DFT results

Q: What does HSE06 give for Al2SbAs (P4/mmm) (+1.2% uniaxial strain along [110])?
A: The wavenumber of the lowest-lying optical phonon at the Brillouin zone centre (negative if imaginary) is -92.84 cm-1.

Task: estimate the HSE06+D3(BJ) result for ZrSn4S5Se5 (P3m1).
Answer: calculated energy band gap 1.15 eV

Q: What does G0W0+BSE give for the cesium mercury bismuth fluoride CsHgBiF6 (P3)?
A: The E_b (lowest direct exciton) is 1.693 eV, the lowest bright exciton energy is 4.995 eV and the n at 589 nm including e–h interaction is 1.775.

Q: What does DD-r2SCANH+SOC give for Zn4Cs4AsP3 (Imm2)?
A: The calculated energy band gap is 1.27 eV.

Task: estimate the MACE-MPA-0 (machine-learned potential) result for SrMgSe4 (I222).
Answer: Hill shear modulus 14.08 GPa, VRH-averaged elastic modulus E 37.43 GPa, Poisson's ratio (Hill) 0.329, longitudinal sound velocity v_l (polycrystalline) 3.531 km s⁻¹, polycrystalline shear wave velocity 1.782 km s⁻¹ and Debye temperature from elastic constants 199.0 K

Q: What does PBEsol give for SiN3Cl (P21/m)?
A: The E_f is 0.17 eV atom⁻¹.

Task: estimate the HSE06 result for the scandium molybdenum nitride ScMoN3 (Ama2).
Answer: wavenumber of the lowest-lying optical phonon at the Brillouin zone centre (negative if imaginary) 108.3 cm-1

Q: What does SevenNet-0 (machine-learned potential) give for Al5P2As3 (C2)?
A: The E_f is -0.56 eV atom⁻¹.